TaHfC2 (P4/nmm), (100) face, 4.8 Å slab by LDA (remark: doubtful: it includes the strain energy of another functional's geometry) → surface energy γ 4.13 J m-2
GaCo2W (P4/mmm), neutral Ga on the W site (Ga_W), 32-atom host supercell by r2SCAN → electronic density of states near the Fermi level (within about 0.4 eV) 0.571 states/eV per atom
MgPtPdAu (Pmmm) by r2SCAN → cell parameter a 3.904 Å, lattice parameter b 4.008 Å, c-axis length 4.035 Å
Hf6C (P-31m), neutral C vacancy (V_C), 28-atom host supercell by OFR2 (remark: doubtful: the average over energy may be far from the value at the Fermi level itself, and can even change the other way) → electronic density of states near the Fermi level (within about 0.4 eV) 0.762 states/eV per atom